Simulation summary

## a shorted capacitor of tetragonal (P4mm) PbTiO3 (001) between RuO2-ended SrRuO3(001) electrodes, 17 cation planes thick, ending in PbO, cubic perovskite SrRuO3 strained to fit the film, abrupt single-domain model, with Ba in place of all the outermost cations at its top interface, polarized away from the top interface
PBEsol with a finer k-mesh on r2SCAN+rVV10 geometries results
remark: the same calculation in HSE06 missed its lab check; sensitive to spin; a band edge is near the Fermi level in r2SCAN+rVV10, so carriers may spill into the film
n-type SBH (polarization away from the interface): 1.26 eV
electron injection barrier at the electrode to which the polarization points: -0.03 eV
φBp at the interface where P points from the electrode into the film: 0.36 eV
p-type Schottky barrier with polarisation pointing towards the interface: 1.65 eV

## a shorted capacitor of polar (Pca21) Hf0.5Zr0.5O2 (001) between Ti-ended TiN(111) electrodes, 8 cation planes thick, ordered alloy, rock-salt TiN strained to fit the film, abrupt single-domain model, polarization counted from cubic fluorite, with 1/2 N added for each outermost cation at its top interface, polarized away from the top interface
spin-polarized r2SCAN+rVV10 on geometries relaxed without spin results
remark: the same calculation in HSE06 missed its lab check; the film became distorted at an interface
n-type SBH (polarization away from the interface): 1.10 eV
electron injection barrier at the electrode to which the polarization points: 0.48 eV
φBp at the interface where P points from the electrode into the film: 3.48 eV
p-type Schottky barrier with polarisation pointing towards the interface: 4.09 eV

## slab of Pca2_1 ZrO2(111) in contact on both sides with the (111) surface of short-circuited nickel electrodes, single-domain slab with 6 cation planes, fcc nickel strained to fit it, atomically abrupt interfaces, polarization measured from the cubic fluorite structure
LDA on r2SCAN+rVV10 geometries results
remark: the same calculation in HSE06 missed its lab check
n-type SBH (polarization away from the interface): 1.29 eV
electron injection barrier at the electrode to which the polarization points: 1.32 eV
φBp at the interface where P points from the electrode into the film: 2.49 eV
p-type Schottky barrier with polarisation pointing towards the interface: 2.46 eV

## CoSi2/Al0.75Sc0.25N/CoSi2 stack in short circuit ((0001)-oriented wurtzite film, Si-terminated (111) electrodes), 8 cation planes thick, ordered alloy with zigzag chains of the rarer cation, fluorite-type CoSi2 strained to fit the film, abrupt single-domain model
HSE06 band edges on the r2SCAN+rVV10 line-up results
remark: this method missed its lab check; an electrode reconstructed
n-type SBH (polarization away from the interface): 1.77 eV
electron injection barrier at the electrode to which the polarization points: 2.25 eV
φBp at the interface where P points from the electrode into the film: 3.29 eV
p-type Schottky barrier with polarisation pointing towards the interface: 2.81 eV

## shorted FeCAP made of (001)-oriented Pca21 ZrO2 and (111)-oriented, carbon-terminated TaC electrodes, monodomain film of 8 cation layers, rocksalt TaC electrodes strained to the film lattice, sharp interfaces, P relative to cubic fluorite
LDA on r2SCAN+rVV10 geometries results
remark: the same calculation in HSE06 missed its lab check; an electrode reconstructed
n-type SBH (polarization away from the interface): 1.71 eV
electron injection barrier at the electrode to which the polarization points: 1.73 eV
φBp at the interface where P points from the electrode into the film: 2.15 eV
p-type Schottky barrier with polarisation pointing towards the interface: 2.13 eV

## a shorted capacitor of wurtzite AlN (0001) between Co-ended CoSi2(001) electrodes, 8 cation planes thick, fluorite-type CoSi2 strained to fit the film, abrupt single-domain model
HSE06 band edges on the r2SCAN+rVV10 line-up results
remark: this method missed its lab check; an electrode reconstructed
n-type SBH (polarization away from the interface): 3.70 eV
electron injection barrier at the electrode to which the polarization points: 2.28 eV
φBp at the interface where P points from the electrode into the film: 1.93 eV
p-type Schottky barrier with polarisation pointing towards the interface: 3.35 eV

## slab of Pca2_1 HfO2(001) in contact on both sides with the Ni face of short-circuited NiSi2(001) electrodes, 8-cation-plane slab, NiSi2 in the fluorite structure epitaxially strained to the slab, atomically abrupt contacts, no domain walls, zero of polarization at cubic fluorite
PBEsol in Quantum ESPRESSO on r2SCAN+rVV10 geometries results
remark: the same calculation in HSE06 missed its lab check; the electrode is strained by up to 6.7%
n-type SBH (polarization away from the interface): 2.53 eV
electron injection barrier at the electrode to which the polarization points: 2.68 eV
φBp at the interface where P points from the electrode into the film: 1.90 eV
p-type Schottky barrier with polarisation pointing towards the interface: 1.74 eV

## a shorted capacitor of wurtzite GaN (0001) between N-ended TiN(111) electrodes, 8 cation planes thick, rock-salt TiN strained to fit the film, abrupt single-domain model
RPBE on r2SCAN+rVV10 geometries results
remark: the same calculation in HSE06 missed its lab check; the electrode is strained by up to 6.6%; an electrode reconstructed; sensitive to the k-mesh; in GaN, electron barriers came out too high and hole barriers too low
n-type SBH (polarization away from the interface): 0.95 eV
electron injection barrier at the electrode to which the polarization points: 0.85 eV
φBp at the interface where P points from the electrode into the film: 1.09 eV
p-type Schottky barrier with polarisation pointing towards the interface: 1.19 eV

## shorted FeCAP made of (111)-oriented Pca21 HfO2 and (0001)-oriented, molybdenum-terminated MoN electrodes, 6 cation layers thick, NiAs-type MoN strained to match the film, abrupt interfaces, single domain, polarization referenced to cubic fluorite
PBEsol with a finer k-mesh on r2SCAN+rVV10 geometries results
remark: the same calculation in HSE06 missed its lab check; the electrode is strained by up to 5.9%
n-type SBH (polarization away from the interface): 1.46 eV
electron injection barrier at the electrode to which the polarization points: 1.36 eV
φBp at the interface where P points from the electrode into the film: 2.90 eV
p-type Schottky barrier with polarisation pointing towards the interface: 3.00 eV

## short-circuited TiB2(0001)/Al0.75Sc0.25N(0001)/TiB2(0001) capacitor with a wurtzite film and B-terminated electrodes, thickness 8 cation layers, zigzag-chain ordering of the minority cation, TiB2 in the AlB2 structure strained to the film's in-plane lattice, single domain, abrupt interfaces
HSE06 band edges on the r2SCAN+rVV10 line-up results
remark: this method missed its lab check; the electrode is strained by up to 6.8%
n-type SBH (polarization away from the interface): 1.68 eV
electron injection barrier at the electrode to which the polarization points: 3.00 eV
φBp at the interface where P points from the electrode into the film: 3.54 eV
p-type Schottky barrier with polarisation pointing towards the interface: 2.22 eV

## slab of Pca2_1 Hf0.5Zr0.5O2(001) in contact on both sides with the (001) surface of short-circuited nickel electrodes, 8 cation layers thick, ordered alloy, fcc Ni strained to match the film, abrupt interfaces, single domain, polarization relative to cubic fluorite
r2SCAN+rVV10 results
remark: the same calculation in HSE06 missed its lab check
n-type SBH (polarization away from the interface): 2.05 eV
electron injection barrier at the electrode to which the polarization points: 2.21 eV
φBp at the interface where P points from the electrode into the film: 2.56 eV
p-type Schottky barrier with polarisation pointing towards the interface: 2.39 eV

## metal-ferroelectric-metal stack of (001)-oriented P4mm PbTiO3 and Cr(001) electrodes at zero bias, monodomain ferroelectric of 17 cation planes with PbO terminations, bcc chromium epitaxially strained to it, atomically sharp interfaces
spin-polarized r2SCAN+rVV10 on geometries relaxed without spin results
remark: the same calculation in HSE06 missed its lab check; carriers spilled into the film in r2SCAN+rVV10, so barriers and fields reflect a pinned band edge, not the interface
n-type SBH (polarization away from the interface): -0.12 eV
electron injection barrier at the electrode to which the polarization points: 0.01 eV
φBp at the interface where P points from the electrode into the film: 2.17 eV
p-type Schottky barrier with polarisation pointing towards the interface: 2.04 eV

## ferroelectric Pca2_1 Hf0.5Zr0.5O2(111) film sandwiched between Ru(0001) electrodes under short-circuit conditions, 6 cation planes thick, ordered alloy, hcp Ru strained to fit the film, abrupt single-domain model, polarization counted from cubic fluorite, with 1/2 O removed for each outermost cation at its top interface, polarized away from the top interface
PBEsol on r2SCAN+rVV10 geometries results
remark: the same calculation in HSE06 missed its lab check
n-type SBH (polarization away from the interface): 1.36 eV
electron injection barrier at the electrode to which the polarization points: 1.72 eV
φBp at the interface where P points from the electrode into the film: 2.65 eV
p-type Schottky barrier with polarisation pointing towards the interface: 2.28 eV

## a shorted capacitor of polar (Pca21) Hf0.5Zr0.5O2 (001) between Mo(110) electrodes, 8 cation planes thick, ordered alloy, bcc Mo strained to fit the film, abrupt single-domain model, polarization counted from cubic fluorite, with 1/2 O removed and 1/2 N added for each outermost cation at its top interface, polarized toward the top interface
RPBE on r2SCAN+rVV10 geometries results
remark: the same calculation in HSE06 missed its lab check
n-type SBH (polarization away from the interface): 1.44 eV
electron injection barrier at the electrode to which the polarization points: 1.20 eV
φBp at the interface where P points from the electrode into the film: 2.73 eV
p-type Schottky barrier with polarisation pointing towards the interface: 2.97 eV

## slab of Pca2_1 HfO2(111) in contact on both sides with the N face of short-circuited VN(111) electrodes, monodomain film of 6 cation layers, rocksalt VN electrodes strained to the film lattice, sharp interfaces, P relative to cubic fluorite
RPBE on r2SCAN+rVV10 geometries results
remark: the same calculation in HSE06 missed its lab check; the electrode is strained by up to 7.3%; an electrode reconstructed; sensitive to the k-mesh; sensitive to spin
n-type SBH (polarization away from the interface): 1.52 eV
electron injection barrier at the electrode to which the polarization points: 1.72 eV
φBp at the interface where P points from the electrode into the film: 3.04 eV
p-type Schottky barrier with polarisation pointing towards the interface: 2.84 eV

## short-circuited metal-insulator-metal stack (metal: W(110), insulator: wurtzite AlN(0001)), 6 cation layers thick, bcc W strained to match the film, abrupt interfaces, single domain
TASK on r2SCAN+rVV10 geometries results
remark: the same calculation in HSE06 missed its lab check; the film is so thin that its interfaces distort its middle
n-type SBH (polarization away from the interface): 2.84 eV
electron injection barrier at the electrode to which the polarization points: 3.75 eV
φBp at the interface where P points from the electrode into the film: 3.20 eV
p-type Schottky barrier with polarisation pointing towards the interface: 2.29 eV

## metal-ferroelectric-metal stack of (001)-oriented P4mm PbTiO3 and Pt(001) electrodes at zero bias, 17 cation planes thick, ending in PbO, fcc Pt strained to fit the film, abrupt single-domain model, with Ca in place of all the outermost cations at its top interface, polarized toward the top interface
LDA on r2SCAN+rVV10 geometries results
remark: the same calculation in HSE06 missed its lab check; carriers spilled into the film in r2SCAN+rVV10, so barriers and fields reflect a pinned band edge, not the interface
n-type SBH (polarization away from the interface): 0.84 eV
electron injection barrier at the electrode to which the polarization points: -0.37 eV
φBp at the interface where P points from the electrode into the film: 0.71 eV
p-type Schottky barrier with polarisation pointing towards the interface: 1.91 eV

## TaN/Al0.67Sc0.33N/TaN stack in short circuit ((0001)-oriented wurtzite film, N-terminated (111) electrodes), 8 cation layers thick, ordered alloy with minority cations in zigzag chains, rock-salt TaN strained to match the film, abrupt interfaces, single domain
PBEsol with a finer k-mesh on r2SCAN+rVV10 geometries results
remark: the same calculation in HSE06 missed its lab check; the electrode is strained by up to 5.4%; an electrode reconstructed
n-type SBH (polarization away from the interface): 1.15 eV
electron injection barrier at the electrode to which the polarization points: 1.09 eV
φBp at the interface where P points from the electrode into the film: 1.70 eV
p-type Schottky barrier with polarisation pointing towards the interface: 1.76 eV

## a shorted capacitor of tetragonal (P4mm) BaTiO3 (001) between SrO-ended SrRuO3(001) electrodes, 13 cation planes thick, ending in TiO2, cubic perovskite SrRuO3 strained to fit the film, abrupt single-domain model
HSE06 band edges on the r2SCAN+rVV10 line-up results
remark: this method missed its lab check
n-type SBH (polarization away from the interface): 1.41 eV
electron injection barrier at the electrode to which the polarization points: 0.87 eV
φBp at the interface where P points from the electrode into the film: 1.89 eV
p-type Schottky barrier with polarisation pointing towards the interface: 2.43 eV

## short-circuited metal-insulator-metal stack (metal: Pt(001), insulator: wurtzite Al0.67Sc0.33N(0001)), single-domain film of 8 cation layers, minority cations ordered in zigzag chains, sharp interfaces, fcc Pt electrodes strained to the film lattice
HSE06 band edges on the r2SCAN+rVV10 line-up results
remark: this method missed its lab check; the electrode is strained by up to 5.8%
n-type SBH (polarization away from the interface): 2.17 eV
electron injection barrier at the electrode to which the polarization points: 2.37 eV
φBp at the interface where P points from the electrode into the film: 1.94 eV
p-type Schottky barrier with polarisation pointing towards the interface: 1.73 eV

## TiN/Al0.67Sc0.33N/TiN stack in short circuit ((0001)-oriented wurtzite film, Ti-terminated (111) electrodes), 6 cation layers thick, ordered alloy with minority cations in zigzag chains, rock-salt TiN strained to match the film, abrupt interfaces, single domain
TASK on r2SCAN+rVV10 geometries results
remark: the same calculation in HSE06 missed its lab check; the electrode is strained by up to 5.6%; the film is so thin that its interfaces distort its middle
n-type SBH (polarization away from the interface): 0.65 eV
electron injection barrier at the electrode to which the polarization points: 2.13 eV
φBp at the interface where P points from the electrode into the film: 3.25 eV
p-type Schottky barrier with polarisation pointing towards the interface: 1.77 eV

## a shorted capacitor of wurtzite Al0.67Sc0.33N (0001) between V-ended VN(111) electrodes, 8 cation planes thick, ordered alloy with zigzag chains of the rarer cation, rock-salt VN strained to fit the film, abrupt single-domain model
HSE06 band edges on the r2SCAN+rVV10 line-up results
remark: this method missed its lab check; an electrode reconstructed
n-type SBH (polarization away from the interface): 1.11 eV
electron injection barrier at the electrode to which the polarization points: 1.91 eV
φBp at the interface where P points from the electrode into the film: 3.12 eV
p-type Schottky barrier with polarisation pointing towards the interface: 2.32 eV

## short-circuited SrNbO3/PbZr0.5Ti0.5O3/SrNbO3 (001) capacitor with a tetragonal P4mm film and NbO2-terminated electrodes, 17 cation planes thick, ending in PbO, ordered alloy, cubic perovskite SrNbO3 strained to fit the film, abrupt single-domain model
r2SCAN+rVV10 results
remark: the same calculation in HSE06 missed its lab check; sensitive to spin; carriers spilled into the film in r2SCAN+rVV10, so barriers and fields reflect a pinned band edge, not the interface
n-type SBH (polarization away from the interface): 0.11 eV
electron injection barrier at the electrode to which the polarization points: -0.36 eV
φBp at the interface where P points from the electrode into the film: 2.70 eV
p-type Schottky barrier with polarisation pointing towards the interface: 3.17 eV

## a shorted capacitor of tetragonal (P4mm) PbZr0.5Ti0.5O3 (001) between MoO2-ended SrMoO3(001) electrodes, 17 cation planes thick, ending in PbO, ordered alloy, cubic perovskite SrMoO3 strained to fit the film, abrupt single-domain model
TASK on r2SCAN+rVV10 geometries results
remark: the same calculation in HSE06 missed its lab check; sensitive to spin; carriers spilled into the film in r2SCAN+rVV10, so barriers and fields reflect a pinned band edge, not the interface
n-type SBH (polarization away from the interface): 1.05 eV
electron injection barrier at the electrode to which the polarization points: -0.47 eV
φBp at the interface where P points from the electrode into the film: 2.37 eV
p-type Schottky barrier with polarisation pointing towards the interface: 3.89 eV

## HfN/AlN/HfN stack in short circuit ((0001)-oriented wurtzite film, Hf-terminated (111) electrodes), tFE = 8 cation layers, HfN (rock salt) strained to the FE, abrupt interfaces, single domain
PBEsol on r2SCAN+rVV10 geometries results
remark: the same calculation in HSE06 missed its lab check
n-type SBH (polarization away from the interface): 0.37 eV
electron injection barrier at the electrode to which the polarization points: 1.89 eV
φBp at the interface where P points from the electrode into the film: 3.89 eV
p-type Schottky barrier with polarisation pointing towards the interface: 2.36 eV

## ferroelectric Pca2_1 HfO2(001) film sandwiched between Ir(111) electrodes under short-circuit conditions, single-domain slab with 8 cation planes, fcc iridium strained to fit it, atomically abrupt interfaces, polarization measured from the cubic fluorite structure
RPBE on r2SCAN+rVV10 geometries results
remark: the same calculation in HSE06 missed its lab check; the electrode is strained by up to 6.4%
n-type SBH (polarization away from the interface): 2.66 eV
electron injection barrier at the electrode to which the polarization points: 2.72 eV
φBp at the interface where P points from the electrode into the film: 1.91 eV
p-type Schottky barrier with polarisation pointing towards the interface: 1.85 eV

## w-AlN(0001) parallel-plate capacitor (TiN(110) plates, shorted, V = 0), tFE = 8 cation layers, TiN (rock salt) strained to the FE, abrupt interfaces, single domain
RPBE on r2SCAN+rVV10 geometries results
remark: the same calculation in HSE06 missed its lab check; the electrode is strained by up to 6.0%
n-type SBH (polarization away from the interface): 3.12 eV
electron injection barrier at the electrode to which the polarization points: 1.75 eV
φBp at the interface where P points from the electrode into the film: 1.17 eV
p-type Schottky barrier with polarisation pointing towards the interface: 2.55 eV

## a shorted capacitor of wurtzite AlN (0001) between Cu(111) electrodes, 8 cation planes thick, fcc Cu strained to fit the film, abrupt single-domain model
r2SCAN+rVV10 results
remark: the same calculation in HSE06 missed its lab check
n-type SBH (polarization away from the interface): 3.19 eV
electron injection barrier at the electrode to which the polarization points: 2.80 eV
φBp at the interface where P points from the electrode into the film: 1.73 eV
p-type Schottky barrier with polarisation pointing towards the interface: 2.12 eV

## short-circuited SrNbO3/KNbO3/SrNbO3 (001) capacitor with a tetragonal P4mm film and NbO2-terminated electrodes, 17 cation planes thick, ending in KO, cubic perovskite SrNbO3 strained to fit the film, abrupt single-domain model, polarity named as it started
r2SCAN+rVV10 results
remark: the same calculation in HSE06 missed its lab check; the film lost most of its polarization as it relaxed; sensitive to the k-mesh; carriers spilled into the film in r2SCAN+rVV10, so barriers and fields reflect a pinned band edge, not the interface; rough, as the potential in the film isn't linear
n-type SBH (polarization away from the interface): -0.46 eV
electron injection barrier at the electrode to which the polarization points: -0.45 eV
φBp at the interface where P points from the electrode into the film: 2.40 eV
p-type Schottky barrier with polarisation pointing towards the interface: 2.39 eV

## tetragonal P4mm BaTiO3(001) slab between two Ir-terminated IrAl(001) contacts held at the same potential, abrupt interfaces, CsCl-type IrAl strained to match a single-domain, TiO2-terminated film of 17 cation planes
LDA on r2SCAN+rVV10 geometries results
remark: the same calculation in HSE06 missed its lab check; the electrode is strained by up to 6.2%; carriers spilled into the film in r2SCAN+rVV10, so barriers and fields reflect a pinned band edge, not the interface
n-type SBH (polarization away from the interface): 0.16 eV
electron injection barrier at the electrode to which the polarization points: -0.27 eV
φBp at the interface where P points from the electrode into the film: 1.61 eV
p-type Schottky barrier with polarisation pointing towards the interface: 2.03 eV

## short-circuited CoSi2(001)/HfO2(100)/CoSi2(001) heterostructure with Si-terminated CoSi2 and with HfO2 in the tetragonal P42/nmc phase, 8 cation planes thick, clamped to the polar phase's lattice, pseudocubic indices, fourfold axis in the plane along the polar phase's long axis, fluorite-type CoSi2 strained to fit the film, abrupt single-domain model
HSE06 band edges on the r2SCAN+rVV10 line-up results
remark: this method missed its lab check; the electrode is strained by up to 5.6%; the film's middle turned polar
mean electron SBH of the two contacts: 2.40 eV
p-type SBH (average of both contacts): 3.65 eV

## wurtzite-phase AlN(0001) capacitor with NbO2-terminated SrNbO3(001) top and bottom electrodes shorted together, 8 cation layers in the film, cubic perovskite-type SrNbO3 strained to the film's in-plane lattice, sharp-interface monodomain model
r2SCAN+rVV10 results
remark: the same calculation in HSE06 missed its lab check; the electrode is strained by up to 5.7%; an electrode reconstructed
n-type SBH (polarization away from the interface): 2.44 eV
electron injection barrier at the electrode to which the polarization points: 2.04 eV
φBp at the interface where P points from the electrode into the film: 2.47 eV
p-type Schottky barrier with polarisation pointing towards the interface: 2.88 eV